First-principles data

At the RPBE//rev-vdW-DF2 level, breakdown of CH$_3$N(C)CH already adsorbed on ruthenium (0001) into CH$_3$NC* and CH* shows an activation barrier from the adsorbed reactant of 0.44 eV.
At the RPBE//rev-vdW-DF2 level, NH$_3$* → NH$_2$* + H* on Mo(110) already carrying 7.1 × 10¹⁴ F adatoms/cm² (surface cell area 1.12 nm²) (remark: the barrier may be too high, as the path starts above the reactants' lowest state; the layer rearranges into a higher form than its reference, and a lower one may exist) shows an activation barrier from the adsorbed reactant of 1.19 eV, a reverse activation barrier from the separately adsorbed products of 1.33 eV and an energy of the transition state less that on the clean surface, both relative to the gas of 0.41 eV.